HSE06 hybrid DFT predicts that substitutional boron on the carbon site (B_C) (site 1 of 2) in NaLa2C3O9F (#187) (1 in every 9 substituted) has a lattice constant a of 5.107 Å, a lattice constant c of 8.707 Å, a mean distance from the doped site to its 3 nearest neighbours of 1.354 Å and a change in volume per atom of 0.645 %.
DFT (PBEsol) gives Sr4Zn3SF13 (Pm) (close pair) (remark: doubtful: the reference from which the result counts may be unsound) an interaction energy of the pair (negative for attraction) of -1.250 eV.
r2SCAN meta-GGA gives Ti3Ni4Ge2SnSi (Imm2) a mean distance from Sn to its 6 nearest neighbours of 2.468 Å.
HSE06 hybrid DFT predicts that RbScTe2 (#194) has a lattice constant a of 4.319 Å, a lattice constant c of 16.91 Å, a density of 4.687 g/cm³, a mean distance to the nearest neighbour of 3.128 Å and a shortest distance between two atoms of 2.962 Å.
DFT (PBEsol) predicts that substitutional manganese on the cobalt site (Mn_Co) (site 2 of 2) in NbWIr3Co3 (#38) (1 in every 12 substituted) has a density of states within about 0.4 eV of the Fermi level of 0.756 states/eV per atom, a spin polarisation near the Fermi level of -0.02 %, a net spin moment of the cell of 0.350 μB and a largest spin moment on one atom of 0.083 μB.
HSE03 gives a (10-10)-oriented YCuPb surface (#186) (15.8 Å thick film) (remark: doubtful: it includes the strain energy of another functional's geometry) a surface energy of 1.33 J/m².
r2SCAN meta-GGA gives Al substituting for Cu in SrCuO2 (Cmcm) (1 in 8) a substitution energy of -3.88 eV.
r²SCAN+SOC gives a (0001)-oriented Sr2PtSn6 surface (#164) (12.0 Å thick film) a surface energy of 0.67 J/m².
r2SCAN meta-GGA gives a neutral yttrium antisite on the gold site (Y_Au) (next to 3 Au, 5 Ga and 2 Y) in YAu3Ga2 (#2) (24-atom supercell) a density of states within about 0.4 eV of the Fermi level of 0.366 states/eV per atom.
r2SCAN meta-GGA gives As substituting for C (next to 4 Nb) in ZrNb2Si2C5 (P3m1) (1 in 20) a density of states within about 0.4 eV of the Fermi level of 0.238 states/eV per atom.
rVV10 gives substitutional iodine on the tellurium site (I_Te) in PtTe (#166) (1 in every 26 substituted) a substitution energy of 0.05 eV.
rev-vdW-DF2 predicts that HfZr3S8 (R-3m) has an energy of mixing from HfS2 and ZrS2 in the R-3m structure of 0.572 meV/atom and a hole mass (harmonic mean over directions) of 0.729 m_e.